Calculated properties

| formula | case | method | remark | result |
|---|---|---|---|---|
| amorphous indium-zinc oxide (1:2 In:Zn) | O atom (bonded to 1 In and 2 Zn; to 2 In and 2 Zn without the defect; 3.81 Å from the defect) at an O vacancy holding one H (charge +1; as H on metal; the missing O was bonded to 2 In and 1 Zn; nearest metals Zn at 1.8 Å, In at 2.0 Å, In at 2.3 Å, In at 3.2 Å and Zn at 3.5 Å) | LAK on r²SCAN geometries | such values missed their lab check; a learned potential made the glass | oxygen-17 quadrupolar coupling C_Q 3.24 MHz |
| amorphous Ga-Zn oxide (Ga:Zn = 1:5) | O atom (bonded to 1 Ga and 2 Zn; 3.88 Å from the defect) at interstitial H (charge +1; as a hydroxyl; nearest metals Zn at 2.4 Å, Zn at 2.4 Å, Zn at 2.5 Å, Zn at 2.5 Å and Zn at 2.7 Å) | HSE06 on r²SCAN geometries | such values missed their lab check; a learned potential made the glass | oxygen-17 quadrupolar coupling C_Q 6.01 MHz |
| amorphous mixed oxide of indium, gallium and zinc in the atomic proportions 1:3:2 | O atom (bonded to 2 Ga and 1 Zn; 3.36 Å from the defect) at an O vacancy holding one H (charge +1; as H on metal; the missing O was bonded to 2 Ga and 2 Zn; nearest metals Zn at 1.7 Å, Ga at 1.9 Å, Ga at 2.3 Å, Zn at 2.4 Å and Ga at 3.4 Å) | DFT-r2SCAN | such values missed their lab check; a learned potential made the glass | oxygen-17 quadrupolar coupling C_Q 4.55 MHz; quadrupole asymmetry parameter η 0.31 |
| amorphous indium-zinc oxide (1:5 In:Zn) | O atom (bonded to 1 In and 3 Zn; 3.03 Å from the defect) at interstitial H (charge -1; as H on metal; nearest metals Zn at 1.7 Å, Zn at 1.7 Å, Zn at 2.6 Å, In at 2.6 Å and In at 3.3 Å) | LAK on r²SCAN geometries | such values missed their lab check; a learned potential made the glass; usually not the lowest form at this charge | oxygen-17 quadrupolar coupling C_Q 1.64 MHz |
| amorphous indium-gallium oxide (2:1 In:Ga) | O atom (bonded to 3 In and 1 Ga; to 2 In and 1 Ga without the defect; 2.67 Å from the defect) at interstitial H (charge -1; as a hydroxyl; nearest metals Ga at 2.5 Å, In at 2.5 Å, In at 2.9 Å, In at 2.9 Å and Ga at 2.9 Å) | LAK on r²SCAN geometries | such values missed their lab check; a learned potential made the glass; metals trap two of the electrons, and in HSE06 such forms are almost never as stable as charge +1; includes a lasting rearrangement of the glass | oxygen-17 quadrupolar coupling C_Q -1.50 MHz |
| amorphous mixed oxide of indium, gallium and zinc in the atomic proportions 2:1:3 | O atom (bonded to 1 In and 3 Zn; 3.50 Å from the defect) at an O vacancy holding one H (charge -1; as H on metal; the missing O was bonded to 1 In, 1 Ga and 1 Zn; nearest metals Zn at 1.7 Å, Ga at 1.7 Å, In at 2.3 Å, In at 2.8 Å and Zn at 3.2 Å) | DFT-r2SCAN | such values missed their lab check; a learned potential made the glass; it may ionize in a larger cell; metals trap two of the electrons, and in HSE06 such forms are almost never as stable as charge +1 | oxygen-17 quadrupolar coupling C_Q -2.40 MHz; quadrupole asymmetry parameter η 0.25 |
| amorphous gallium-zinc oxide (1:2 Ga:Zn) | O atom (bonded to 1 Ga and 3 Zn at 1.84 to 2.28 Å), defect-free, quenched sample 3 | HSE06 on r²SCAN geometries | such values missed their lab check; a learned potential made the glass | oxygen-17 quadrupolar coupling C_Q 2.57 MHz |
| amorphous In-Ga oxide (In:Ga = 1:2) | O atom (bonded to 2 Ga at 1.76 to 1.77 Å), defect-free, quenched sample 7 | DFT-r2SCAN | such values missed their lab check; a learned potential made the glass | oxygen-17 quadrupolar coupling C_Q -6.94 MHz; quadrupole asymmetry parameter η 0.41 |
| amorphous mixed oxide of indium, gallium and zinc in the atomic proportions 2:3:1 | O atom (bonded to 1 In and 3 Ga; 3.68 Å from the defect) at interstitial H (charge +1; as a hydroxyl; nearest metals Ga at 2.4 Å, Ga at 2.5 Å, Ga at 2.9 Å, Ga at 2.9 Å and In at 3.4 Å) | LAK on r²SCAN geometries | such values missed their lab check; a learned potential made the glass | oxygen-17 quadrupolar coupling C_Q 2.81 MHz |
| amorphous indium-gallium oxide (1:5 In:Ga) | O atom (bonded to 1 In and 2 Ga; 3.58 Å from the defect) at an O vacancy holding two H (charge 0; as two H on metals; the missing O was bonded to 1 In and 2 Ga; nearest metals Ga at 1.6 Å, Ga at 2.1 Å, In at 2.4 Å, Ga at 3.2 Å and Ga at 3.6 Å) | DFT-r2SCAN | such values missed their lab check; a learned potential made the glass | oxygen-17 quadrupolar coupling C_Q 4.94 MHz; quadrupole asymmetry parameter η 0.50 |
| amorphous indium-zinc oxide (1:3 In:Zn) | O atom (bonded to 4 Zn; 2.63 Å from the defect) at an O vacancy holding one H (charge -1; as H on metal; the missing O was bonded to 1 In and 3 Zn; nearest metals In at 1.7 Å, Zn at 1.9 Å, Zn at 2.0 Å, Zn at 2.2 Å and Zn at 3.1 Å) | LAK on r²SCAN geometries | such values missed their lab check; a learned potential made the glass; it may ionize in a larger cell; metals trap two of the electrons, and in HSE06 such forms are almost never as stable as charge +1 | oxygen-17 quadrupolar coupling C_Q -2.40 MHz |
| amorphous mixed oxide of indium, gallium and zinc in the atomic proportions 1:2:1 | O atom (bonded to 1 In, 1 Ga and 1 Zn; 3.10 Å from the defect) at interstitial H (charge -1; as a hydroxyl; nearest metals Zn at 2.5 Å, Ga at 2.5 Å, Ga at 2.6 Å, Zn at 2.9 Å and Ga at 3.1 Å) | HSE06 on r²SCAN geometries | such values missed their lab check; a learned potential made the glass; it may ionize in a larger cell; metals trap two of the electrons, and in HSE06 such forms are almost never as stable as charge +1; includes a lasting rearrangement of the glass | oxygen-17 quadrupolar coupling C_Q 5.03 MHz |
| amorphous indium-gallium oxide (1:1 In:Ga) | O atom (bonded to 2 In and 1 Ga at 1.81 to 2.10 Å), defect-free, quenched sample 7 | DFT-r2SCAN | such values missed their lab check; a learned potential made the glass | oxygen-17 quadrupolar coupling C_Q 4.94 MHz; quadrupole asymmetry parameter η 0.51 |
| reduced-density amorphous InGaZnO4 (ρ = 5.53 g cm⁻³) | O atom (bonded to 1 Ga and 2 Zn; 3.48 Å from the defect) at interstitial H (charge +1; as a hydroxyl; nearest metals Ga at 2.3 Å, Zn at 2.4 Å, Zn at 2.5 Å, Zn at 2.5 Å and Ga at 2.9 Å) | HSE06 on r²SCAN geometries | such values missed their lab check; a learned potential made the glass | oxygen-17 quadrupolar coupling C_Q 5.61 MHz |
| amorphous indium-zinc oxide (2:1 In:Zn) | O atom (bonded to 4 In; 3.71 Å from the defect) at interstitial H (charge +1; as a hydroxyl; nearest metals In at 2.7 Å, In at 2.8 Å, Zn at 2.8 Å, In at 2.9 Å and In at 3.1 Å) | LAK on r²SCAN geometries | such values missed their lab check; a learned potential made the glass; the sign means little, as η is near 1 | oxygen-17 quadrupolar coupling C_Q -1.65 MHz |
| amorphous mixed oxide of indium, gallium and zinc in the atomic proportions 3:2:1 | O atom (bonded to 1 Ga and 2 Zn; 1.98 Å from the defect) at interstitial H (charge +1; as a hydroxyl; nearest metals In at 2.6 Å, In at 2.7 Å, In at 2.7 Å, Ga at 2.8 Å and In at 3.0 Å) | HSE06 on r²SCAN geometries | such values missed their lab check; a learned potential made the glass | oxygen-17 quadrupolar coupling C_Q -4.24 MHz |
| amorphous gallium-zinc oxide (5:1 Ga:Zn) | O atom (bonded to 3 Ga; to 2 Ga and 1 Zn without the defect; 2.67 Å from the defect) at interstitial H (charge -1; as H on metal; nearest metals Ga at 1.5 Å, Zn at 2.2 Å, Ga at 2.7 Å, Ga at 3.0 Å and Ga at 3.3 Å) | DFT-r2SCAN | such values missed their lab check; a learned potential made the glass; usually not the lowest form at this charge; includes a lasting rearrangement of the glass; the sign means little, as η is near 1 | oxygen-17 quadrupolar coupling C_Q 5.28 MHz; quadrupole asymmetry parameter η 0.95 |
| amorphous mixed oxide of indium, gallium and zinc in the atomic proportions 1:4:1 | O atom (bonded to 1 In, 1 Ga and 1 Zn at 1.81 to 2.08 Å), defect-free, quenched sample 4 | DFT-r2SCAN | such values missed their lab check; a learned potential made the glass | oxygen-17 quadrupolar coupling C_Q 5.16 MHz; quadrupole asymmetry parameter η 0.30 |
| amorphous mixed oxide of indium, gallium and zinc in the atomic proportions 1:1:2 | O atom (bonded to 1 In, 1 Ga and 1 Zn; 2.82 Å from the defect) at an O vacancy (charge 0; the missing O was bonded to 2 Ga and 1 Zn; nearest metals Zn at 1.5 Å, Ga at 1.8 Å, Ga at 2.1 Å, Zn at 3.1 Å and Zn at 3.3 Å) | LAK on r²SCAN geometries | such values missed their lab check; a learned potential made the glass; includes a lasting rearrangement of the glass | oxygen-17 quadrupolar coupling C_Q 5.26 MHz |
| Ga2O3 (amorphous) | O atom (bonded to 4 Ga; 3.78 Å from the defect) at an O vacancy holding one H (charge -1; as H on metal; the missing O was bonded to 3 Ga; nearest metals Ga at 1.9 Å, Ga at 2.0 Å, Ga at 2.2 Å, Ga at 3.0 Å and Ga at 3.2 Å) | HSE06 on r²SCAN geometries | such values missed their lab check; a learned potential made the glass; metals trap two of the electrons | oxygen-17 quadrupolar coupling C_Q -2.94 MHz |
| amorphous indium-gallium oxide (3:1 In:Ga) | O atom (bonded to 4 In; 2.94 Å from the defect) at an O vacancy (charge 0; the missing O was bonded to 4 In; nearest metals In at 1.7 Å, In at 2.2 Å, In at 2.4 Å, In at 2.8 Å and In at 3.3 Å) | DFT-r2SCAN | such values missed their lab check; a learned potential made the glass; it may ionize in a larger cell | oxygen-17 quadrupolar coupling C_Q 2.19 MHz; quadrupole asymmetry parameter η 0.19 |
| amorphous mixed oxide of indium, gallium and zinc in the atomic proportions 4:1:1 | O atom (bonded to 3 In and 1 Zn; 3.34 Å from the defect) at an O vacancy (charge +2; the missing O was bonded to 4 In; nearest metals In at 2.0 Å, In at 2.3 Å, In at 2.5 Å, In at 2.6 Å and In at 3.1 Å) | DFT-r2SCAN | such values missed their lab check; a learned potential made the glass; includes a lasting rearrangement of the glass | oxygen-17 quadrupolar coupling C_Q 1.14 MHz; quadrupole asymmetry parameter η 0.84 |
| amorphous gallium-zinc oxide (1:1 Ga:Zn) | O atom (bonded to 1 Ga and 2 Zn; 3.49 Å from the defect) at an O vacancy (charge +2; the missing O was bonded to 2 Ga and 1 Zn; nearest metals Ga at 3.0 Å, Zn at 3.0 Å, Ga at 3.0 Å, Ga at 3.0 Å and Ga at 3.7 Å) | DFT-r2SCAN | such values missed their lab check; a learned potential made the glass; includes a lasting rearrangement of the glass | oxygen-17 quadrupolar coupling C_Q 5.57 MHz; quadrupole asymmetry parameter η 0.40 |
| In2O3 (amorphous) | O atom (bonded to 4 In; 3.04 Å from the defect) (the higher in coupling of 2 such) at an O vacancy holding one H (charge +1; as H on metal; the missing O was bonded to 4 In; nearest metals In at 2.0 Å, In at 2.4 Å, In at 2.5 Å, In at 2.6 Å and In at 3.4 Å) | HSE06 on r²SCAN geometries | such values missed their lab check; a learned potential made the glass | oxygen-17 quadrupolar coupling C_Q 2.26 MHz |